DFT results

* Sb2SeTe2, 2D sheet: PBEsol unit-cell edge length a 4.152 Å, cell length b 7.207 Å, mean NN distance 2.930 Å, geometric thickness (center to center of the outermost atoms) 7.214 Å, average distance from Se to its 3 nearest neighbors 2.800 Å
* (100)-oriented monoclinic Y2Sc2InN5 surface [C2/m, No. 12], 4.7 Å film: LDA mean NN distance 2.062 Å, z_max − z_min of the slab's atomic positions 3.539 Å, shortest nearest-neighbor distance 1.990 Å